Calculated properties

[r2SCAN+U] TlMnF₄ (C2/c): band gap pressure coefficient = -55.0 meV/GPa, calculated band-gap deformation potential dE_g/d ln V = 2.06 eV, calculated direct-gap volume deformation potential a_V = 2.63 eV, d ln M/d ln V = 0.03, bulk modulus under hydrostatic loading = 37.5 GPa
[r2SCAN] BaSiF (R3̄m): band gap pressure coefficient = -43.5 meV/GPa, calculated band-gap deformation potential dE_g/d ln V = 2.43 eV, calculated direct-gap volume deformation potential a_V = -3.05 eV, bulk modulus under hydrostatic loading = 55.9 GPa
[r2SCAN] Zn₃SnS₂F₆ (P3̄m1): band gap pressure coefficient = -28.1 meV/GPa, calculated band-gap deformation potential dE_g/d ln V = 1.23 eV, calculated direct-gap volume deformation potential a_V = 1.35 eV, bulk modulus under hydrostatic loading = 43.6 GPa
[r2SCAN] BiCuPdS₃ (P2₁2₁2₁): band gap pressure coefficient = 11.3 meV/GPa, calculated band-gap deformation potential dE_g/d ln V = -0.66 eV, calculated direct-gap volume deformation potential a_V = -0.13 eV, bulk modulus under hydrostatic loading = 58.2 GPa
[r2SCAN+rVV10] Sr₂ZnAsP (Cmc2₁): band gap pressure coefficient = 52.1 meV/GPa, calculated band-gap deformation potential dE_g/d ln V = -2.64 eV, calculated direct-gap volume deformation potential a_V = -2.64 eV, bulk modulus under hydrostatic loading = 50.5 GPa
[r2SCAN+rVV10] C₁₄H₁₄Br₂N₄Pb (P2/c): band gap pressure coefficient = -204 meV/GPa, calculated band-gap deformation potential dE_g/d ln V = 1.82 eV, calculated direct-gap volume deformation potential a_V = 1.95 eV, bulk modulus under hydrostatic loading = 8.9 GPa
[r2SCAN+U] Ba2CoF6 (I4/mmm): band gap pressure coefficient = -17.0 meV/GPa, calculated band-gap deformation potential dE_g/d ln V = 1.11 eV, calculated direct-gap volume deformation potential a_V = 1.11 eV, d ln M/d ln V = 0.02, bulk modulus under hydrostatic loading = 65.3 GPa
[r2SCAN] Cs₄(HSeO₄)₂(H₃AsO₄)(SeO₄) (P2₁): band gap pressure coefficient = 38.6 meV/GPa, calculated band-gap deformation potential dE_g/d ln V = -0.71 eV, calculated direct-gap volume deformation potential a_V = -0.71 eV, bulk modulus under hydrostatic loading = 18.5 GPa
[r2SCAN] BaSrPdO₃ (C2/m): band gap pressure coefficient = 0.4 meV/GPa, calculated band-gap deformation potential dE_g/d ln V = -0.04 eV, calculated direct-gap volume deformation potential a_V = -1.30 eV, bulk modulus under hydrostatic loading = 98.7 GPa
[r2SCAN+U] KFeCr₂O₈ (C2/m): band gap pressure coefficient = 16.4 meV/GPa, calculated band-gap deformation potential dE_g/d ln V = -0.41 eV, calculated direct-gap volume deformation potential a_V = -0.41 eV, d ln M/d ln V = 0.03, bulk modulus under hydrostatic loading = 25.0 GPa
[r2SCAN+U] spinel HgCr₂O₄: band gap pressure coefficient = 6.0 meV/GPa, calculated band-gap deformation potential dE_g/d ln V = -1.08 eV, calculated direct-gap volume deformation potential a_V = -2.85 eV, d ln M/d ln V = 0.23, bulk modulus under hydrostatic loading = 180 GPa
[r2SCAN] Bi₂ZrO₅ (Pnma): band gap pressure coefficient = -29.7 meV/GPa, calculated band-gap deformation potential dE_g/d ln V = 3.01 eV, calculated direct-gap volume deformation potential a_V = 3.01 eV, bulk modulus under hydrostatic loading = 101 GPa
[r2SCAN] BaPtF6 (R-3): band gap pressure coefficient = 22.4 meV/GPa, calculated band-gap deformation potential dE_g/d ln V = -1.00 eV, calculated direct-gap volume deformation potential a_V = -1.12 eV, bulk modulus under hydrostatic loading = 44.5 GPa
[r2SCAN+U] BaZnMn₂F₈ (P2/m): band gap pressure coefficient = -6.9 meV/GPa, calculated band-gap deformation potential dE_g/d ln V = 0.34 eV, calculated direct-gap volume deformation potential a_V = 0.57 eV, d ln M/d ln V = 0.01, bulk modulus under hydrostatic loading = 48.5 GPa
[r2SCAN] La₂Cu₂O₅ (C2/m): band gap pressure coefficient = 2.9 meV/GPa, calculated band-gap deformation potential dE_g/d ln V = -0.35 eV, calculated direct-gap volume deformation potential a_V = -0.60 eV, d ln M/d ln V = 0.01, bulk modulus under hydrostatic loading = 118 GPa
[r2SCAN] CeSi₃N₅ (P2₁2₁2₁): band gap pressure coefficient = -2.1 meV/GPa, calculated band-gap deformation potential dE_g/d ln V = 0.35 eV, calculated direct-gap volume deformation potential a_V = 0.34 eV, d ln M/d ln V = 0.12, bulk modulus under hydrostatic loading = 169 GPa
[r2SCAN] KLaSi(CN₂)₄ (P2₁2₁2): band gap pressure coefficient = 90.5 meV/GPa, calculated band-gap deformation potential dE_g/d ln V = -3.20 eV, bulk modulus under hydrostatic loading = 35.3 GPa
[r2SCAN+rVV10] HgAs₂ (P3̄m1): band gap pressure coefficient = -495 meV/GPa, calculated band-gap deformation potential dE_g/d ln V = 10.8 eV, calculated direct-gap volume deformation potential a_V = 3.57 eV, bulk modulus under hydrostatic loading = 21.8 GPa
[r2SCAN] Hg₄OF₆ (P6₃mc): band gap pressure coefficient = 0.5 meV/GPa, calculated band-gap deformation potential dE_g/d ln V = -0.05 eV, calculated direct-gap volume deformation potential a_V = -0.05 eV, bulk modulus under hydrostatic loading = 97.2 GPa
[r2SCAN+rVV10] CsSmS₂ (R3̄m) (remark: 4f levels left out): band gap pressure coefficient = -41.2 meV/GPa, calculated band-gap deformation potential dE_g/d ln V = 1.89 eV, calculated direct-gap volume deformation potential a_V = 1.77 eV, bulk modulus under hydrostatic loading = 45.7 GPa
[r2SCAN+rVV10] C10H8Cl3N3OS (P-1): band gap pressure coefficient = -104 meV/GPa, calculated band-gap deformation potential dE_g/d ln V = 1.28 eV, calculated direct-gap volume deformation potential a_V = 1.29 eV, bulk modulus under hydrostatic loading = 12.3 GPa
[r2SCAN] M-type GdTaO₄: band gap pressure coefficient = 5.0 meV/GPa, calculated band-gap deformation potential dE_g/d ln V = -0.78 eV, d ln M/d ln V = 0.02, bulk modulus under hydrostatic loading = 156 GPa
[r2SCAN] stannite Cu2MnSnSe4 (I-42m): band gap pressure coefficient = 30.1 meV/GPa, calculated band-gap deformation potential dE_g/d ln V = -1.82 eV, calculated direct-gap volume deformation potential a_V = -1.82 eV, d ln M/d ln V = 0.11, bulk modulus under hydrostatic loading = 60.6 GPa
[r2SCAN+rVV10] C14H8N6O4Pb (P21212): band gap pressure coefficient = -42.8 meV/GPa, calculated band-gap deformation potential dE_g/d ln V = 1.05 eV, calculated direct-gap volume deformation potential a_V = 1.09 eV, bulk modulus under hydrostatic loading = 24.4 GPa
[r2SCAN+rVV10] Ba2MnAlS5 (Cmc21): band gap pressure coefficient = -23.1 meV/GPa, calculated band-gap deformation potential dE_g/d ln V = 1.06 eV, calculated direct-gap volume deformation potential a_V = 1.06 eV, d ln M/d ln V = 0.13, bulk modulus under hydrostatic loading = 46.0 GPa
[r2SCAN] orthorhombic NaTaO3 (Pnma): band gap pressure coefficient = 39.0 meV/GPa, calculated band-gap deformation potential dE_g/d ln V = -5.22 eV, calculated direct-gap volume deformation potential a_V = -5.36 eV, bulk modulus under hydrostatic loading = 134 GPa
[r2SCAN] LiAsSe₂ (Cc): band gap pressure coefficient = -134 meV/GPa, calculated band-gap deformation potential dE_g/d ln V = 3.01 eV, calculated direct-gap volume deformation potential a_V = 2.61 eV, bulk modulus under hydrostatic loading = 22.4 GPa
[r2SCAN+U+rVV10] MnZrF₆·5H₂O (C2): band gap pressure coefficient = -120 meV/GPa, calculated band-gap deformation potential dE_g/d ln V = 4.78 eV, calculated direct-gap volume deformation potential a_V = 4.75 eV, d ln M/d ln V = 0.01, bulk modulus under hydrostatic loading = 40.0 GPa
[r2SCAN+rVV10] KNdTe2 (R-3m) (remark: 4f levels left out): band gap pressure coefficient = -79.0 meV/GPa, calculated band-gap deformation potential dE_g/d ln V = 2.37 eV, calculated direct-gap volume deformation potential a_V = 1.98 eV, bulk modulus under hydrostatic loading = 30.0 GPa
[r2SCAN+rVV10] (H₃O)Cl·H₂O (P2₁/c): band gap pressure coefficient = 130 meV/GPa, calculated band-gap deformation potential dE_g/d ln V = -2.51 eV, calculated direct-gap volume deformation potential a_V = -2.51 eV, bulk modulus under hydrostatic loading = 19.3 GPa
[r2SCAN] CuGaSeS (Cc): band gap pressure coefficient = 63.3 meV/GPa, calculated band-gap deformation potential dE_g/d ln V = -4.89 eV, calculated direct-gap volume deformation potential a_V = -4.89 eV, bulk modulus under hydrostatic loading = 77.2 GPa
[r2SCAN] K2CdPb (Cmcm): band gap pressure coefficient = -51.2 meV/GPa, calculated band-gap deformation potential dE_g/d ln V = 0.72 eV, calculated direct-gap volume deformation potential a_V = 0.20 eV, bulk modulus under hydrostatic loading = 14.0 GPa